According to rev-vdW-DF2//PBE0-D3(BJ), the gas-phase reaction Si(CH3)3(OCH(CH2N(CH3)2)(CH3)) → Si(CH3)3(OC(CH2)(CH3)) + HN(CH3)2 (remark: not checked against measurements) has a Δ_rH(298 K) of 56.3 kJ mol⁻¹. According to PBEsol ΔSCF on r²SCAN+rVV10 geometries, a Cl atom (bonded to 3 Mo of the surface; one of 2 alike) of the adsorbed product of the step MoO2Cl* → MoO2* + Cl* (earlier: MoO2Cl2 dissociates at its bond to Cl) on bare Mo(110) (coverage 0.89 per nm²) (remark: not checked against measurements; the product may have lower forms) has a Cl 2p3/2 binding energy shift relative to Cl bonded to Mo in gas-phase MoO2Cl2 (work function of the adsorbate-free surface added) of -2.35 eV. At the rev-vdW-DF2 level, Al(CH3CH(CH2)CH3)F2 adsorbed on Al/Ir-terminated IrAl(110) (remark: this method missed its lab check) shows an adsorption energy, with more negative values meaning stronger binding of -2.21 eV and an E_form using solid Al and CH4, HF and H2 gases as references of -2.33 eV. According to r²SCAN-D4//ωB97X-D3(BJ), the gas-phase dissociative electron attachment e⁻ + Ti(NH2)2(NMe2)2 → Ti(NH2)2(NMe2)⁻ + NMe2 (remark: not checked against measurements; a ground state's spin is unsure) has a minimum energy thermochemically required for the reaction at 0 K of 3.31 eV. At the r²SCAN+rVV10 level, HF/m-HfO2(-111) at a coverage of 5.3 HF per nm², starting from the clean surface (1.31 nm² cell) (remark: a rebuilt layer, which a real surface needn't reach) shows an average Bader charge, before surface modification, on surface O atoms that receive 2 added H of -1.25 e, a q_O from Bader analysis, averaged over surface O with 2 bonded added H, after modification of -1.23 e, an average initial length of the O–Hf back bonds left unbroken by the modification, for surface O atoms that bond to 2 added H of 1.969 Å and a post-modification average O–Hf back-bond distance (unbroken bonds) at surface O sites with 2 added H of 2.243 Å. According to r²SCAN, B trapped at a vacancy of Rh in rhodium silicide (RhSi) (Pnma) (B next to 3 Si and 2 Rh) has a B vibrational energy ħω (lowest of three modes, frozen host lattice) of 28 meV, a second-lowest of the three local vibrational mode energies of B (host atoms fixed) of 73 meV and a highest vibrational mode energy ħω of B (host atoms fixed) of 82 meV. At the DD-PBE0 on HSE06 geometries level, a lanthanum dopant on an aluminum site (LaAl) in sapphire (aluminum oxide) (charge +1, spin 1/2, about C1 symmetry, nucleus: Al with 6 O at 1.78 to 2.05 Å, 2.01 Å from the atom with the most spin) shows a ²⁷Al nuclear quadrupole coupling constant (NQCC) of 5.91 MHz and a Voronoi atomic spin population ρ of -0.008 electrons. According to HSE06 on r²SCAN geometries, an O atom (neighbours Zn at 1.90 Å (which has 4 O), Zn at 1.96 Å (4 O), In at 2.15 Å (5 O), In at 2.51 Å (6 O); 2.7 Å from the defect) at an O vacancy holding one H (charge +1; as H on metal; the missing O was bonded to 3 In and 1 Zn; nearest metals In at 1.9 Å, In at 2.5 Å, Zn at 2.6 Å, In at 2.7 Å and In at 3.3 Å) in amorphous InGaZnO_x (In/Ga/Zn molar ratio 2/1/1) (remark: such values missed their lab check; a learned potential made the glass; includes a lasting rearrangement of the glass) has a nuclear quadrupole coupling constant C_Q of ¹⁷O of -1.30 MHz and a η (EFG) of 0.10.